Formula & Symmetry & Case & Theory & ¹³C Fermi contact term a [MHz] & Dipolar ¹³C hyperfine coupling constant T (A∥ = a_iso + 2T) [MHz] & net unpaired spin inside the atomic Voronoi polyhedron [electrons] \\
\hline
3C-silicon carbide & - & P_Si-Vac_Si complex, 3C polytype, charge 0, spin 3/2, about Cs symmetry, nucleus: C with 1 P at 1.75 Å and 2 Si at 1.86 Å, 3.4 Å from the atom with the most spin & PBEsol on HSE06 geometries & 38.1 & 11.6 & 0.399 \\
cubic carbon (C) & Fd3̄m & Si_C-Vac_C complex, charge -1, spin 1/2, about C2h symmetry, nucleus: C with 4 C at 1.54 to 1.56 Å, 2.49 Å from the atom with the most spin, mean of 4 alike & PBEsol on HSE06 geometries & 5.12 & 1.48 & 0.010 \\